Computed values

## AuRbBr3 (C2/m)
r2SCAN+rVV10 shifted to the HSE06 gap results
n (E ∥ b, λ = 589 nm): 1.30
RI at 589 nm (6° from the c axis): 1.87
refractive index at 589 nm nearly normal to the bc plane: 2.25

## Ga2CdBr2Cl2 (C2/m)
r2SCAN+rVV10 shifted to the HSE06 gap results
RI at 589 nm (close to the ab-plane normal): 2.22
n (E ∥ b, λ = 589 nm): 2.28
principal refractive index at 589 nm (5° from a): 2.33